Simulation summary

Task: estimate the r2SCAN+D3(BJ) result for Ti4Cd3 [P6/mmm] (on the lattice of Ti4In3).
Answer: net magnetic moment μ 0.21 μ_B/atom

Task: estimate the hybrid DFT (HSE06) result for BaFe2Se4 [I4/m, no. 87] (remark: not the ground state).
Answer: net magnetic moment μ 0.86 μ_B/atom

Task: estimate the DFT-LDA result for RuCo2GeSi2 [P4mm].
Answer: net magnetic moment μ 0.00 μ_B/atom

Task: estimate the DFT (PBEsol) result for LaBiRuAlO6 [R3, no. 146] (under an applied pressure of 6 GPa).
Answer: net magnetic moment μ 0.10 μ_B/atom